[DFT-LDA] parallel bilayer of HfS2 on H-MoTe2 sliding from AbA BcA to AbA CaB stacking, stacking written from the bottom layer up, anion sites capitalized, lattice mismatch fully accommodated by strain (remark: not checked against measurements; rough, as the gap is nearly or fully closed): change in the electrostatic potential step (top vacuum minus bottom vacuum) = 13.1 mV, switchable P_2D (half the absolute change in vertical dipole per area) = 0.058 pC/m, sliding barrier (out of AbA BcA stacking) = 47.68 meV per unit cell, sliding barrier per area (out of AbA BcA stacking) = 4.466 meV/Å², barrier height ΔE for sliding out of the AbA CaB registry = 0.89 meV per unit cell, peak interlayer shear stress (out of AbA BcA stacking) = 753 MPa
[HSE06-D3(BJ) on r2SCAN+rVV10 geometries] a parallel bilayer of WS2 sliding from AbA BcB to AbA CaC stacking, at -4% biaxial strain, sites lettered from the bottom, anions in capitals (remark: not checked against measurements): change in the electrostatic potential step (top vacuum minus bottom vacuum) = 72.2 mV, switchable P_2D (half the absolute change in vertical dipole per area) = 0.320 pC/m
[DFT-LDA] parallel bilayer of boron phosphide on MoS2 sliding from AbA Bc to AbA Ca stacking, stacking written from the bottom layer up, anion sites capitalized, lattice mismatch fully accommodated by strain (remark: not checked against measurements; only one of the two stackings is stable, so it can't switch): change in the electrostatic potential step (top vacuum minus bottom vacuum) = -24.3 mV, switchable P_2D (half the absolute change in vertical dipole per area) = 0.108 pC/m
[HSE06-D3(BJ) on r2SCAN+rVV10 geometries] 2L BN (parallel stacking, Ab Bc → Ab Ca sliding), in-plane lattice strained -4% along both axes, site letters run upward, cations lowercase and anions uppercase (remark: not checked against measurements): change in the electrostatic potential step (top vacuum minus bottom vacuum) = -179.3 mV, switchable P_2D (half the absolute change in vertical dipole per area) = 0.794 pC/m
[HSE06-D3(BJ) on r2SCAN+rVV10 geometries] 2L α-In2Se3 (tetrahedral sides inward, AcBbA/BcCaB → AcBbA/CaAbC sliding), 2 GPa out-of-plane compression, bottom-to-top site notation, anions capitalized (remark: not checked against measurements; a layer's own planes slip at some shifts, so it may keep its form only by symmetry): change in the electrostatic potential step (top vacuum minus bottom vacuum) = 0.9 mV, switchable P_2D (half the absolute change in vertical dipole per area) = 0.004 pC/m
[HSE06-D3(BJ) on r2SCAN+rVV10 geometries] antiparallel bilayer of PtS2 on GaS sliding from AbbA BaC to AbbA CbA stacking, stacking written from the bottom layer up, anion sites capitalized, lattice mismatch fully accommodated by strain (remark: not checked against measurements): change in the electrostatic potential step (top vacuum minus bottom vacuum) = -79.0 mV, switchable P_2D (half the absolute change in vertical dipole per area) = 0.350 pC/m
[optB86b-vdW] bilayer of α-In2Se3-type In2S3 (fourfold side down) sliding from AbBcA BcCaB to AbBcA CaAbC stacking, stacking written from the bottom layer up, anion sites capitalized (remark: not checked against measurements; rough, as the gap is nearly or fully closed; a layer's own planes slip at some shifts, so it may keep its form only by symmetry): change in the electrostatic potential step (top vacuum minus bottom vacuum) = 5.5 mV, switchable P_2D (half the absolute change in vertical dipole per area) = 0.024 pC/m
[HSE06-D3(BJ) on r2SCAN+rVV10 geometries] a parallel bilayer of WSe2 sliding from AbA BcB to AbA CaC stacking, under a vertical pressure of 2 GPa, sites lettered from the bottom, anions in capitals (remark: not checked against measurements): change in the electrostatic potential step (top vacuum minus bottom vacuum) = 141.3 mV, switchable P_2D (half the absolute change in vertical dipole per area) = 0.626 pC/m
[HSE06-D3(BJ) on r2SCAN+rVV10 geometries] bilayer of PtSSe (S-Pt-Se from the bottom) on H-MoTe2 sliding from AbA BcA to AbA CaB stacking, stacking written from the bottom layer up, anion sites capitalized, lattice mismatch fully accommodated by strain (remark: not checked against measurements): change in the electrostatic potential step (top vacuum minus bottom vacuum) = 183.1 mV, switchable P_2D (half the absolute change in vertical dipole per area) = 0.810 pC/m
[HSE06-D3(BJ) on r2SCAN+rVV10 geometries] sliding vdW heterobilayer (top layer SnS2, bottom layer HfS2, 0° twist, initial stacking AbC AbC, final stacking AbC BcA), stacking written from the bottom layer up, anion sites capitalized, lattice mismatch fully accommodated by strain (remark: not checked against measurements): change in the electrostatic potential step (top vacuum minus bottom vacuum) = -18.8 mV, switchable P_2D (half the absolute change in vertical dipole per area) = 0.083 pC/m
[HSE06-D3(BJ) on r2SCAN+rVV10 geometries] R-type (parallel) bilayer InSe sliding from the AbbA BccB state to the AbbA CaaC state, 1 GPa out-of-plane compression, bottom-to-top site notation, anions capitalized (remark: not checked against measurements): change in the electrostatic potential step (top vacuum minus bottom vacuum) = 2.8 mV, switchable P_2D (half the absolute change in vertical dipole per area) = 0.012 pC/m
[HSE06-D3(BJ) on r2SCAN+rVV10 geometries] parallel-aligned bilayer H-MoTe2 during the sliding transition from AbA-BcB to AbA-CaC, in-plane lattice strained +4% along both axes, site letters run upward, cations lowercase and anions uppercase (remark: not checked against measurements): change in the electrostatic potential step (top vacuum minus bottom vacuum) = 140.6 mV, switchable P_2D (half the absolute change in vertical dipole per area) = 0.622 pC/m
[HSE06-D3(BJ) on r2SCAN+rVV10 geometries] antiparallel bilayer of ZrSe2 on GaSe sliding from AbbA BaC to AbbA CbA stacking, stacking written from the bottom layer up, anion sites capitalized, lattice mismatch fully accommodated by strain (remark: not checked against measurements): change in the electrostatic potential step (top vacuum minus bottom vacuum) = -39.3 mV, switchable P_2D (half the absolute change in vertical dipole per area) = 0.174 pC/m
[r2SCAN+rVV10] an antiparallel bilayer of SnSe2 sliding from AbC AcB to AbC BaC stacking, sites lettered from the bottom, anions in capitals (remark: not checked against measurements): change in the electrostatic potential step (top vacuum minus bottom vacuum) = -33.5 mV, switchable P_2D (half the absolute change in vertical dipole per area) = 0.148 pC/m, interlayer binding energy E_b = 16.21 meV Å⁻², sliding activation barrier E_a = 19.60 meV per unit cell, sliding barrier per area ΔE/A = 1.554 meV Å⁻², interlayer shear strength = 356 MPa
[r2SCAN+rVV10] an antiparallel bilayer of PtSe2 sliding from AbC AcB to AbC BaC stacking, sites lettered from the bottom, anions in capitals (remark: not checked against measurements): change in the electrostatic potential step (top vacuum minus bottom vacuum) = -161.2 mV, switchable P_2D (half the absolute change in vertical dipole per area) = 0.714 pC/m, interlayer binding energy E_b = 20.21 meV Å⁻², sliding activation barrier E_a = 25.08 meV per unit cell, sliding barrier per area ΔE/A = 2.130 meV Å⁻², interlayer shear strength = 510 MPa
[HSE06-D3(BJ) on r2SCAN+rVV10 geometries] a parallel bilayer of PtSe2 on HfS2 sliding from AbC AbC to AbC BcA stacking, sites lettered from the bottom, anions in capitals, strained to a common lattice (remark: not checked against measurements): change in the electrostatic potential step (top vacuum minus bottom vacuum) = 68.4 mV, switchable P_2D (half the absolute change in vertical dipole per area) = 0.303 pC/m
[rev-vdW-DF2] a parallel bilayer of boron phosphide on WS2 sliding from AbA Bc to AbA Ca stacking, sites lettered from the bottom, anions in capitals, strained to a common lattice (remark: not checked against measurements; only one of the two stackings is stable, so it can't switch): change in the electrostatic potential step (top vacuum minus bottom vacuum) = -18.7 mV, switchable P_2D (half the absolute change in vertical dipole per area) = 0.083 pC/m
[HSE06-D3(BJ) on r2SCAN+rVV10 geometries] sliding vdW heterobilayer (top layer SnSe2, bottom layer ZrSe2, 0° twist, initial stacking AbC AbC, final stacking AbC BcA), stacking written from the bottom layer up, anion sites capitalized, lattice mismatch fully accommodated by strain (remark: not checked against measurements): change in the electrostatic potential step (top vacuum minus bottom vacuum) = -43.7 mV, switchable P_2D (half the absolute change in vertical dipole per area) = 0.193 pC/m
[HSE06-D3(BJ) on r2SCAN+rVV10 geometries] parallel-stacked bilayer MoS2 along the AbA BcB → AbA CaC sliding path, in-plane lattice strained -1% along both axes, site letters run upward, cations lowercase and anions uppercase (remark: not checked against measurements): change in the electrostatic potential step (top vacuum minus bottom vacuum) = 94.0 mV, switchable P_2D (half the absolute change in vertical dipole per area) = 0.416 pC/m
[HSE06-D3(BJ) on r2SCAN+rVV10 geometries] parallel bilayer of Bi2Se3 on InSe sliding from AbbA BcAbC to AbbA CaBcA stacking, stacking written from the bottom layer up, anion sites capitalized, lattice mismatch fully accommodated by strain (remark: not checked against measurements; rough at this method's coarser settings): change in the electrostatic potential step (top vacuum minus bottom vacuum) = -2.2 mV, switchable P_2D (half the absolute change in vertical dipole per area) = 0.010 pC/m
[HSE06-D3(BJ) on r2SCAN+rVV10 geometries] bilayer of α-In2Se3-type Ga2Se3 (fourfold side down) sliding from AbBcA BcCaB to AbBcA CaAbC stacking, stacking written from the bottom layer up, anion sites capitalized (remark: not checked against measurements): change in the electrostatic potential step (top vacuum minus bottom vacuum) = -13.2 mV, switchable P_2D (half the absolute change in vertical dipole per area) = 0.058 pC/m